reaction Ru(C2H5)Cp(CO)2* + H* → RuCp(CO)2* + C2H6* on Ru(10-15) precovered with 11.8 H per nm², in-plane cell area 1.69 nm² by r2SCAN+rVV10//rev-vdW-DF2 (remark: the same calculation in rev-vdW-DF2 missed its lab check on clean surfaces' barriers; it binds differently on the clean surface; the clean surface's cell may differ in width) -> ETS(covered) − ETS(clean), both relative to the gas phase 0.81 eV
zinc-blende SiGe (F-43m), Au on Si's site, an ordered alloy, net spin 1 μB at charge 0 and 0 μB at charge -1 by HSE06 (remark: the spin is unsure; such values missed their lab check) -> structural relaxation energy of the q = 0 state from the atomic positions of the q = -1 state 0.10 eV, HR factor, q = 0, starting at the q = -1 geometry 7.5, effective phonon energy ħΩ in charge state 0, along the 0/-1 configuration coordinate 14 meV, structural relaxation energy of the q = -1 state from the atomic positions of the q = 0 state 0.12 eV, HR factor, q = -1, starting at the q = 0 geometry 8.2, effective phonon energy ħΩ in charge state -1, along the 0/-1 configuration coordinate 14 meV
Si2H6 adsorbed on Si-terminated MnP-type RhSi(011) (axes b < a < c) precovered with 12.6 Si per nm², 1.58 nm² cell by rev-vdW-DF2 (remark: the search may have missed a lower arrangement of the layer) -> d(Si–H) in the adsorbate 1.50 Å, r(Si–Si) within the adsorbate 2.35 Å
InGaZnO4 quenched into the amorphous state at 270 K ps⁻¹, O atom (bonded to 1 Ga and 3 Zn; 3.63 Å from the defect) at an O vacancy with one H 4.0 Å away (charge -1; as H on metal; the missing O was bonded to 2 In and 1 Ga; the metals nearest to the vacant site are Zn at 1.7 Å, In at 2.0 Å, In at 2.5 Å, Zn at 3.0 Å and Ga at 3.5 Å) by r2SCAN (remark: not checked against measurements; a learned potential made the glass; it may ionize in a larger cell; metals trap two of the electrons, and in HSE06 such forms are almost never as stable as charge +1; without the cell's charged background, about 0.2 eV higher per unit of positive charge; with the core hole its sign may differ) -> initial-state contribution to the O 1s binding energy shift from the average over O atoms in the defect-free film 0.69 eV, defect-induced initial-state shift in the O 1s binding energy of the same atom 0.41 eV
ZnS with 8.33% cation-site Ca doping in the layered-hexagonal (h-BN-type) phase, layers held planar, unstressed, disorder represented by a single Zn44Ca4S48 quasirandom cell by PBEsol (remark: not checked against measurements) -> energy relative to the wurtzite-type (B4) structure 280.7 meV per formula unit
alpha-quartz SiO2 (P3221), C on O's site next to P on Si's site, net spin 0 μB at charge +3 and 1 μB at charge +2 by r2SCAN (remark: one charge is never the lowest (negative U); the pair isn't bound at some charges; an unsure charge correction; other motions may carry the capture; one vibration describes it poorly; such barriers missed their lab check, and real ones can be far lower) -> non-radiative electron-capture barrier by Marcus theory, starting from charge state +3 1.78 eV
gaseous Cu(nacnac)(OH2), name: aqua(N,N'-dimethyl-2,4-pentanediiminato)copper by ωB97M-V//ωB97X-D3(BJ) (remark: not checked against measurements; the ion is at best metastable) -> VDE (fragmented anion, loosely held together) 0.32 eV
reaction IrCl3* → IrCl2* + Cl* on Si-terminated IrSi(011) (axes b < a < c) precovered with 3.8 N(CH3)2 per nm², in-plane cell area 1.57 nm² by harmonic transition-state theory on r2SCAN+rVV10//rev-vdW-DF2 (remark: the same calculation in rev-vdW-DF2 missed its lab check on clean surfaces' barriers; the layer rearranges into a higher form than its reference, and a lower one may exist; an adsorbed state may be short-lived; it may split as it lands; the saddle has no imaginary mode on a rigid slab; an earlier saddle may be higher; may be too fast, as any rise to the separated fragments isn't counted) -> log10 of the forward rate coefficient in s⁻¹ at 200 °C 11.7, log10 of the forward rate coefficient in s⁻¹ at 300 °C 11.8, log10 of the forward rate coefficient in s⁻¹ at 400 °C 11.8
AlSb (F-43m), recoiling Al atom, bonded to 4 Sb, 144-atom cell at 0 K, kicked along [-1 -0.72 0.65], 11° from pointing at a bonded neighbour, on a line that passes 0.5 Å from the Sb atom 2.6 Å ahead, one trajectory after a recoil of 18.8 eV by r2SCAN molecular dynamics -> distance between the recoiling atom and its original site 409.02 fs into the recoil 5.14 Å, distance between the recoiling atom and its original site 608.68 fs into the recoil 4.09 Å, distance between the recoiling atom and its original site 910.6 fs into the recoil 4.86 Å, distance between the recoiling atom and its original site 1368.36 fs into the recoil 5.09 Å
amorphous phase of In-Ga-Zn-O with 1:2:1 cation stoichiometry, O atom (bonded to 2 Ga and 1 Zn; 3.52 Å from the defect) at an O vacancy (charge +2; the missing O was bonded to 1 In and 3 Ga; nearest metals In at 2.0 Å, Ga at 2.3 Å, Ga at 2.3 Å, Ga at 2.6 Å and Ga at 3.4 Å) by r2SCAN (remark: not checked against measurements; a learned potential made the glass; includes a lasting rearrangement of the glass; without the cell's charged background, about 0.2 eV higher per unit of positive charge; with the core hole its sign may differ) -> initial-state contribution to the O 1s binding energy shift from the average over O atoms in the defect-free film -0.10 eV, defect-induced initial-state shift in the O 1s binding energy of the same atom -0.54 eV
the gas-phase dissociative electron attachment e⁻ + VPhCl3 → VCl3 + Ph⁻ by PBE0-D3(BJ)//ωB97X-D3(BJ) (remark: not checked against measurements) -> thermodynamic energy threshold E_thr at 0 K 1.25 eV
amorphous oxide of In and Ga in the atomic ratio 1:2, O atom (bonded to 2 In and 1 Ga; 3.94 Å from the defect) at an O vacancy holding two H (charge 0; as two H on metals; the missing O was bonded to 3 Ga; nearest metals Ga at 1.9 Å, Ga at 2.3 Å, Ga at 2.4 Å, Ga at 2.9 Å and Ga at 3.0 Å) by r2SCAN (remark: such values missed their lab check; a learned potential made the glass) -> electric quadrupole coupling constant C_Q of the O-17 nucleus 4.39 MHz, EFG asymmetry parameter η 0.61
a single N adatom on Nb(100) by RPBE (remark: the same calculation in r2SCAN+rVV10 missed its lab check on barriers) -> surface migration energy by the hopping mechanism, easiest direction 1.577 eV
single Sr atom adsorbed on a free-standing 1H-MoS2 monolayer containing one substitutional Nb at one Mo site by rev-vdW-DF2 on r2SCAN+rVV10 geometries (remark: the same calculation in r2SCAN+rVV10 missed its lab check) -> E_ads at the most favorable site, referenced to the isolated atom, positive for binding 3.09 eV, transition-state energy for penetration relative to the free atom 6.12 eV, ΔE_min (ref. adatom on pristine sheet) -1.79 eV, energy change from an adatom on the pristine sheet to the transition state for crossing the sheet 7.42 eV
(CH3)3CNH2 adsorbed on Mo(110) precovered with 10.7 NH per nm², 1.12 nm² cell by r2SCAN+rVV10//rev-vdW-DF2 (remark: the same calculation in rev-vdW-DF2 missed its lab check on clean surfaces) -> ΔE_ads (negative for stable adsorption) -0.76 eV, shift in adsorption energy vs. the clean surface (positive if weaker) 0.73 eV
[Mn(C2H3O2)(H2O)5]2+ in water, octahedral, quintet, ligand bound by 1 carboxyl O; ligand, in any protonation state: acetate by ωB97M-V/SMD//B3LYP-D4 with no outer waters -> highest occupied MO energy -11.098 eV, LUMO energy level (E_LUMO, potentially a diffuse state) -2.199 eV, implicit solvation energy -944.7 kJ/mol, dipole moment in the center-of-mass frame 15.90 D
gas-phase proton-transfer reaction Ga(CH3)2(NH2) + NH3 → Ga(CH3)(NH2)2 + CH4 by transition-state theory with Eckart tunneling on PW6B95-D3(BJ)//ωB97X-D3(BJ) (remark: the same calculation in ωB97M-V missed its lab check on rates) -> log10(k∞/cm³ molecule⁻¹ s⁻¹) at 100 °C -26.0, log10(k∞/cm³ molecule⁻¹ s⁻¹) at 200 °C -23.4, log10(k∞/cm³ molecule⁻¹ s⁻¹) at 300 °C -21.6, log10(k∞/cm³ molecule⁻¹ s⁻¹) at 400 °C -20.3
rutile GeO2, Sb_Ge-V_O complex, lowest formation energy configuration for each q by DD-r2SCAN (remark: the pair may not be bound; not checked against measurements) -> relaxation volume ΔV_rel of the +3 charge state, Fermi energy at the valence band edge 10.2 Å3, relaxation volume for q = +3, EF at the CBM 35.2 Å3, sensitivity of the defect formation energy to biaxial tensile strain in the (001) plane, charge state +3, electron chemical potential at the VBM -162 meV/%, strain derivative of the defect formation energy under uniaxial tension along [100], charge state +3, Fermi level at the VBM -42 meV/%
P42/nmc-phase ZrO2 whose cation sites are 6.25% Ga and whose O sites are 1.56% vacant, the vacancies compensating the dopant, -3% biaxial strain relative to the polar phase's (111) plane, lowest-energy orientation for this phase, one Zr30Ga2O63 SQS cell by r2SCAN (remark: the same calculation in r2SCAN+rVV10 missed its lab check; the tetragonal cell has distorted in this method) -> energy relative to the antipolar Pbca film -61.3 meV per formula unit
borophosphosilicate glass with three B and two P to 14 Si (modelled as Si28B6P4O75), reaction Si-O + CH3OH → Si-OCH3 + H-O of one molecule with one Si-O bond, at one 1.61 Å bond picked as typical, with the attacked Si bonded to 4 O, and the leaving O to 2 Si at an angle of 137° to the bond by r2SCAN+rVV10 (remark: the glass is a bond-switching model; the highest of 2 saddles) -> ZPE of the transition state minus that of the free gas and the empty glass 0.02 eV
antipolar orthorhombic (Pbca) Hf0.5Zr0.5O2 with Zn on 3.12% of the cation sites and compensating vacancies on 1.56% of the O sites, clamped to the polar phase's (001) plane at 0% biaxial strain, in its own lowest orientation, one quasi-random Zr16Hf15ZnO63 cell by PBEsol (remark: not checked against measurements) -> calculated band-gap energy (counting any defect levels) 3.7 eV
amorphous silicon oxycarbide with 9% C and no H (modelled as Si42C10O64), reaction Si-C + CH3OH → Si-OCH3 + H-C of one molecule with one Si-C bond, at one 1.92 Å bond picked as typical, with the attacked Si bonded to 2 O and 2 C, and the leaving C to 4 Si at angles of 100°, 110° and 113° to the bond by r2SCAN+rVV10 (remark: not checked against measurements; the glass is a bond-switching model) -> energy of the pre-reaction complex relative to the gas-phase molecule and the bare glass -0.61 eV
breaking of the Hf–O bond of cluster Hf(OH)3–OZr(OH)3 (model of doped or mixed HfO2) by HF with H3O⁺ in water, with 3 extra waters treated explicitly, 1 mol L⁻¹ preassembled etchant, metal first coordinates the incoming group by ωB97M-V/SMD//B3LYP-D4 (remark: this method missed its lab check; includes the metal's uptake of water; the metal may hold too few waters; forms with a further bridge, which can be much lower, were left out) -> reactant complex (RC) electronic energy relative to infinitely separated reactants -232.7 kJ/mol, electronic energy of TS2 (2 H transfers) relative to the separated reactants -223.5 kJ/mol
Ruddlesden-Popper-type Sr4Ti3O10 with lead substituting for 4 of the strontium atoms in 2 formula units, lowest-energy arrangement found, stress-free, space group P1, axes of the ideal Ruddlesden-Popper cell with a ≤ b by r2SCAN+rVV10 (remark: this method missed its lab check; the cell is polar, so this may be a frozen ferroelectric's response; its symmetry isn't settled) -> soft-mode frequency (E ∥ a) 112 cm-1, polar soft-mode frequency ωSM along b 152 cm-1, soft phonon frequency for polarization along c 64 cm-1, soft-mode fraction of the ionic dielectric constant along a 0.68, soft-mode fraction of the ionic dielectric constant along b 0.27, relative contribution of the soft mode to the lattice dielectric constant along c 0.22
a Si dangling bond (backed by two C and one N) with Sb in place of the Si near the interface of nitrided SiO2 on 4H-SiC(11-20), 0.7 Å into the 4H-SiC from interface 2 by HSE06 (remark: one site in one model; this method missed its lab check) -> 121Sb isotropic hyperfine interaction at the main spin-bearing atom, charge state -1 -173.4 MHz
GaEt3 adsorbed on Si(110), with one H on each top Si atom, coverage 0.80 per nm², intact by ωB97M-V//r2SCAN+rVV10 (remark: not checked against measurements) -> binding energy to the surface (negative if bound) -0.68 eV
amorphous Ga-Zn oxide (Ga:Zn = 2:1), O atom (bonded to 2 Ga and 1 Zn; 2.93 Å from the defect) at an O vacancy (charge 0; the missing O was bonded to 3 Ga; nearest metals Ga at 1.4 Å, Ga at 1.9 Å, Ga at 2.7 Å, Zn at 3.2 Å and Ga at 3.5 Å) by HSE06 on r2SCAN geometries (remark: such values missed their lab check; a learned potential made the glass) -> electric quadrupole coupling constant C_Q of the O-17 nucleus 4.94 MHz
an adlayer of CN on Ir(100), 1.19 nm² cell by optB88-vdW//rev-vdW-DF2 (remark: lies above a mixture of thinner and denser layers in rev-vdW-DF2) -> average formation energy per adsorbate at a coverage of 10.9 nm⁻², relative to gas-phase CH4, NH3 and H2 2.59 eV
adsorbed CHC on Rh(100) by rev-vdW-DF2 -> net Bader charge of the adsorbate -0.45 e, ΔΦ upon adsorption (1 adsorbate per 1.16 nm²) -0.19 eV, upper end of the adsorbate's harmonic vibrational spectrum 3107 cm-1
Ge(110) covered by 1 ML H (one per top Ge atom), etch step (*Ge)GeH3 + H(g) → *Ge• + GeH4(g) (H• breaking the last Ge-Ge back bond; once the site has reacted with 2 H2), surface area of 1.36 nm² per cell by r2SCAN+rVV10 (remark: this method missed its lab check on barriers; no saddle was found; semilocal DFT tends to lower or remove radicals' barriers) -> Ea from the initial state of the path 0.00 eV, overall barrier including desorption (largest rise from any state to a later one) 0.25 eV
bare (100) face of MgO, surface Mg atom (bonded to 5 O, and to N of the adsorbate; 0.2 Å above the adsorbate-free surface's top heavy atom; one of 3 alike) beside intact adsorbed Sn(NMe2)4, at a coverage of 0.71/nm² by PBEsol ΔSCF on r2SCAN+rVV10 geometries (remark: its lab check passed, but had no case like this; its calibration, in a metal, may not carry over) -> BE(Mg 2p3/2) relative to E_vac of the surface prior to adsorption (single-line experimental calibration) 53.34 eV
one Co atom on free-standing pristine monolayer 1T-ZrS2 by HSE06+rVV10 on r2SCAN+rVV10 geometries (remark: not checked against measurements; assumes that the spin changes freely) -> barrier to cross the sheet from its most stable binding site 2.35 eV